Q: What does r2SCAN give for the (010) surface of Cs3SI (Cmcm)?
A: The surface energy σ is 0.16 J/m2.